Formula	Symmetry	System	Method	Remark	Result
N vacancy with added O near the interface of SiO2 on Si3N4 (model 2)	-	a-Si₃N₄ side of interface 1, d = 0.0 Å	HISS	one site in one model; shallow levels aren't counted	stable charge with the Fermi level at the VBM of amorphous Si3N4 1 e; stable charge with the Fermi level at the CBM of amorphous Si3N4 -1 e
amorphous In-Zn oxide (In:Zn = 2:1)	-	H atom (neighbours Zn at 1.67 Å (which has 3 O), In at 2.04 Å (5 O); nearest O at 2.61 and 2.62 Å) at interstitial H (charge -1; as H on metal; nearest metals Zn at 1.7 Å, In at 2.0 Å, Zn at 2.5 Å, In at 3.1 Å and In at 3.3 Å)	LAK on r2SCAN geometries	such values missed their lab check, which had only other elements; a learned potential made the glass; usually not the lowest form at this charge; includes a lasting rearrangement of the glass	quadrupole coupling C_Q of ²H 0.052 MHz; field-gradient asymmetry η 0.30
amorphous In-Zn oxide (In:Zn = 1:5)	-	H atom (of a hydroxyl; nearest O at 0.976 and 1.85 Å; its O has Zn at 1.96 Å (which has 4 O), Zn at 2.00 Å (4 O), Zn at 2.21 Å (5 O)) at interstitial H (charge -1; as a hydroxyl; nearest metals Zn at 2.3 Å, Zn at 2.5 Å, Zn at 2.5 Å, Zn at 2.5 Å and In at 2.8 Å)	LAK on r2SCAN geometries	such values missed their lab check, which had only other elements; a learned potential made the glass; it may ionize in a larger cell; metals trap two of the electrons, and in HSE06 such forms are almost never as stable as charge +1; includes a lasting rearrangement of the glass	quadrupole coupling C_Q of ²H 0.257 MHz; field-gradient asymmetry η 0.06
a-InGaZnO (In:Ga:Zn = 5:1:6)	-	O atom (neighbours Zn at 1.83 Å (which has 3 O), Zn at 1.89 Å (4 O), Zn at 2.00 Å (4 O); 2.74 Å from the defect) at an O vacancy (charge +1; the missing O was bonded to 2 In and 2 Zn; nearest metals Zn at 2.1 Å, In at 2.1 Å, Zn at 2.2 Å, In at 2.3 Å and Ga at 3.7 Å)	LAK on r2SCAN geometries	a learned potential made the glass; the structure isn't a minimum in HSE06; it may ionize in a larger cell; this form is never the stable one in HSE06	net s spin on the atom (in its PAW sphere) 0.006 electrons; net p spin on the atom (in its PAW sphere) 0.037 electrons
non-crystalline InGaZnO₄ with OH, rearranged, then with 5.2 chlorine per nm² replacing OH	-	recoil ejection of GaCl from the surface, kick along the outward normal to the group GaCl as a whole with ligands that it shared with its neighbours, which has 3 Ga-O and 1 Cl-In bonds to the surface and whose Ga lies 3.27 Å below the highest atom, 1.16 nm² cell at 0 K, one trajectory after a recoil of 15.49 eV	r2SCAN molecular dynamics	a learned potential made the glass	rise of the GaCl (at 97.3 fs) 3.50 Å; rise of the GaCl (at 119.8 fs) 4.01 Å; rise of the GaCl (at 145.3 fs) 4.52 Å; rise of the GaCl (at 172.3 fs) 5.02 Å; rise of the GaCl (at 199.3 fs) 5.51 Å
gaseous Mg(SH)2	-	name: bis(sulfanyl)magnesium	binary-encounter-Bethe (BEB) theory on G0W0 levels//ωB97X-D3(BJ)	not checked against measurements	electron energy at the peak of the ionization cross section 56 eV
cleavage of AlH₃Br* into AlH₂Br* + H* on a D0₂₃ ZrAl₃(110) slab terminated by Al	-	-	rev-vdW-DF2	this method puts whole depositions too far uphill	reaction energy (each species adsorbed separately) -0.27 eV
MoP (molybdenum phosphide)	No. 187	Mg_Mo defect, element-rich limits at μi = μi(pure element) or where a vacancy formation energy reaches zero, other compounds neglected	optB86b-vdW on r2SCAN geometries	not checked against measurements	solution energy (Mo-rich, Mg from bulk Mg) 1.55 eV; solution energy (P-rich, Mg from bulk Mg) 0.18 eV
anatase TiO₂(001) hydroxylated to 4.7 terminal OH groups/nm²	-	C atom (in C10H31N5Ta; bonded to 3 H and N; one of 10 alike) of reacted Ta(NMe2)5 (turned into C10H31N5Ta (with H from the slab, on O)), adsorbed at a surface density of 0.78 × 10¹⁴ per cm²	PBEsol ΔSCF on r2SCAN+rVV10 geometries	its lab check passed, but had no case like this; the real surface's full reconstruction is left out; other products may be lower	core-level C 1s binding energy (from the vacuum level of the adsorbate-free surface, calibrated to one measured line) 290.61 eV
alpha-quartz SiO2	P3221	Ga on Si's site next to S on O's site, charge 0, spin 1/2, about C1 symmetry, nucleus: O with 2 Si at 1.62 Å, 3.08 Å from the atom with the most spin	DFT-HSE06	-	isotropic ¹⁷O hyperfine coupling a -12.1 MHz; axial ¹⁷O hyperfine coupling b (A∥ = a + 2b) -3.59 MHz; quadrupole coupling eQVzz/h of ¹⁷O -5.38 MHz; field-gradient asymmetry η 0.27; net spin on the atom (in its Voronoi cell) 0.026 electrons; net s spin on the atom (in its PAW sphere) 0.002 electrons
the reaction SiCl2F2* → SiCl2F* + F* on Co/Si-terminated CoSi2(110)	-	-	RPBE//rev-vdW-DF2	DFT didn't follow the whole path; the reactant is unbound in this method, so this means little	activation barrier from the adsorbed reactant 1.30 eV
gaseous Ru(NMe2)	-	name: (dimethylamido)ruthenium	binary-encounter-Bethe (BEB) theory on G0W0 levels//ωB97X-D3(BJ)	not checked against measurements	electron-impact ionization rate coefficient (Maxwellian electrons, kT = 2 eV) 2.1e-15 m³/s; electron-impact ionization rate coefficient (Maxwellian electrons, kT = 3 eV) 9.9e-15 m³/s; electron-impact ionization rate coefficient (Maxwellian electrons, kT = 5 eV) 4.2e-14 m³/s; electron-impact ionization rate coefficient (Maxwellian electrons, kT = 10 eV) 1.6e-13 m³/s